{"formula": "MgAu4In", "sg": "Cmmm", "xc": "r²SCAN", "V/N [Å³ per atom]": 18.3}
{"formula": "Ca2Pd7ZnP3", "sg": "I-4m2", "xc": "r²SCAN", "elastic stiffness C11 [GPa]": 190, "elastic stiffness C12 [GPa]": 83.5, "elastic stiffness C13 [GPa]": 106, "elastic stiffness C33 [GPa]": 195, "elastic stiffness C44 [GPa]": 44.9, "elastic stiffness C66 [GPa]": 34.6}
{"formula": "Cs4Fe3F10", "sg": "Cmce", "xc": "HSE", "theoretical band gap [eV]": 3.78}
{"formula": "YGa3", "sg": "No. 194", "xc": "r²SCAN", "reflectance at 450 nm [%]": 67, "reflectance at 550 nm [%]": 68, "reflectance at 633 nm [%]": 67, "reflectance at 650 nm [%]": 66}